DFT results

| crystal | symmetry | case | theory | result |
|---|---|---|---|---|
| ruthenium | #194 | N_i-O_i defect pair, 96-atom host supercell | DFT (r2SCAN) | N-O distance (in the most stable configuration found) 4.14 Å |
| precursor complex of the gas-phase O-atom transfer Mo(CH<sub>2</sub>CHCHCH<sub>2</sub>)<sub>2</sub> + N<sub>2</sub>O → MoO(CH<sub>2</sub>CHCHCH<sub>2</sub>)<sub>2</sub> + N<sub>2</sub> | - | multiplicity = 3 | ωB97X-D3(BJ) | N-O distance (bond that the reaction breaks) 1.33 Å; N-O Mayer bond order (bond that the reaction breaks) 1.10; Mo-O distance (bond that the reaction forms) 2.16 Å; Mo-O Mayer bond order (bond that the reaction forms) 0.49 |